{"formula": "the gas-phase dissociation ZrCl3(OAc)⁺ → ZrCl2(OAc)⁺ + Cl", "xc": "ωB97M-V//ωB97X-D3(BJ)", "remark": "not checked against measurements", "energy of dissociation at 0 K [eV]": 1.12}